Computed values

Compound & Space group & Case & Theory & Remark & Result \\
\hline
TaPd3 & Pmmn & (100) facet, 6.8-Å-thick slab & HSE & doubtful: it includes the strain energy of another functional's geometry & specific surface energy 1.87 J m⁻² \\
BaSnS3 & Pnma & - & r²SCAN & - & strong-absorption onset (α = 10 μm⁻¹) 2.828 eV; reflectivity at 589 nm 22.58 %; refractive index at 589 nm 2.795; optical extinction coefficient at a wavelength of 589 nm 0.196; refractive index at 193 nm 2.133; optical extinction coefficient at a wavelength of 193 nm 2.267 \\
Cd3S2Se & Cc & (010) facet, 10.9-Å-thick slab & BLYP+D3 & - & ionization potential 5.54 eV \\
WCo5 & P-62m & (10-10) facet, 3.8-Å-thick slab & r²SCAN & doubtful & specific surface energy 2.74 J m⁻² \\
CrPt3 & P6_3/mmc & (0001) facet, 4.5-Å-thick slab & HSE & doubtful: the cells may be in different spin or electronic states, so their differences needn't come from the stated change & DOS within ~0.2 eV of E_F 0.507 states/eV per atom; spin polarization near the Fermi level 24.35 %; maximum spin magnetic moment on a single atom 3.712 μ_B \\
AlBNP & Pmc2_1 & oxygen replacing nitrogen, sublattice concentration 1/8 & HSE & doubtful: it includes the strain energy of another functional's geometry & substitution energy -0.86 eV \\
CsCo3O6 & C2/m & (100) surface, 9.4 Å film & HSE & - & E_vac − E_CBM 5.02 eV \\
La4Y4Bi3Sb & I4mm & - & HISS & - & DOS within ~0.4 eV of E_F 0.626 states/eV per atom; excess enthalpy over a mechanical mixture of P4/nmm LaYBi and P4/nmm LaYSb 1.173 meV/atom \\
Fe4Pt3Ni7 & P4/mmm & - & v2-sregTM & - & DOS within ~0.4 eV of E_F 0.947 states/eV per atom; spin polarization near the Fermi level -52.29 %; maximum spin magnetic moment on a single atom 2.770 μ_B \\
MoW3Au8 & Imm2 & - & EAM (force field) & - & transverse acoustic velocity v_T in polycrystalline form 1.337 km s⁻¹; Debye temperature (elastic) 173.6 K \\
ScZnIn & P6_3mc & - & r²SCAN & - & lattice parameter a 4.492 Å; lattice constant c 6.895 Å \\
Ta4WMo5 & P4/mmm & neutral Mo vacancy (site 1 of 3), 40-atom cell & r²SCAN & - & DOS within ~0.4 eV of E_F 0.640 states/eV per atom \\
Mn2NiO8 & P-3 & nanosheet, 1L & DFT-LDA & - & total magnetic moment per atom 0.18 μB/atom \\
Ta3V2Ni & Cmmm & - & HSE & doubtful: it includes the strain energy of another functional's geometry & E_f -0.05 eV/atom \\
RuNi2Ga3 & P4/mmm & (110) facet, 8.5-Å-thick slab & MACE-MPA-0 (machine-learned potential) & - & specific surface energy 1.17 J m⁻² \\
PdNb2S6 & C2/m & sheet, 1 layer & r²SCAN+D3(BJ) & - & average nearest-neighbor distance 2.399 Å; thickness t measured between outermost atomic centres 3.639 Å; lattice parameter a 3.273 Å; lattice parameter b 18.15 Å \\
Hg3STe2 & Imm2 & (100) facet, 4.5-Å-thick slab & HSE & - & computed direct gap E_g,dir 2.021 eV \\
Co2Ni8Zn & C2/m & - & r²SCAN & - & DOS within ~0.4 eV of E_F 0.926 states/eV per atom; spin polarization near the Fermi level -67.57 %; maximum spin magnetic moment on a single atom 2.014 μ_B \\
ThNiAl & P-62m & (10-10) facet, 12.0-Å-thick slab & r²SCAN & - & DOS within ~0.2 eV of E_F 0.622 states/eV per atom \\
RuFe2Al3 & P4/mmm & - & HSE & - & DOS within ~0.4 eV of E_F 0.302 states/eV per atom; spin polarization near the Fermi level -25.07 %; maximum spin magnetic moment on a single atom 2.599 μ_B \\
Pt2Si & I4/mmm & Re substituting for Si, 1 in 8 & GGA-PBEsol & - & DOS within ~0.4 eV of E_F 0.389 states/eV per atom; spin polarization near the Fermi level 15.86 %; total magnetization of the cell 1.771 μ_B; maximum spin magnetic moment on a single atom 1.175 μ_B \\
USn3 & Pm-3m & (111) surface, 10.5 Å film & DFT-LDA & not the ground state; doubtful & spin polarization near the Fermi level 58.17 %; maximum spin magnetic moment on a single atom 2.032 μ_B \\
NaLaOsH6 & F-43m & barium replacing sodium, sublattice concentration 1/8 & MACE-MPA-0 (machine-learned potential) & - & substitution energy 0.28 eV \\
In2GaAl3As6 & P1 & Zn substituting for Al (site 2 of 3), 1 in 12 & HSE & doubtful: it includes the strain energy of another functional's geometry & substitution energy 1.47 eV \\